DFT results

Hartree-Fock run on CuZn2GaTe4 [I-42m], +1.6% biaxial strain in the (100) plane finished: lowest zone-center optical phonon frequency (negative if imaginary) = 59.06 cm-1
optPBE-vdW run on Rh3Nb [Pm-3m, No. 221] finished: lowest zone-center optical phonon frequency (negative if imaginary) = 141.0 cm-1